DFT results

| Crystal | Space group | Method | Remark | Result |
|---|---|---|---|---|
| Al2BP2As | #156 | LDA | - | bulk modulus 98 GPa |
| W3Ti | #71 | r2SCAN | without LO-TO splitting | top optical phonon 303 cm⁻¹ |
| Al6Sr4O12Te | #217 | r2SCAN | - | theoretical smallest direct gap 3.343 eV |
| ordered Sc0.5Al0.5N | #166 | PET-OMAD-S (machine-learned potential) | - | shear modulus (Hill average) 161.7 GPa; Young's modulus (Hill average) 390.5 GPa; elastic constant C11 456.6 GPa; elastic constant C12 117.9 GPa; elastic constant C13 86.84 GPa; elastic constant C33 508.4 GPa |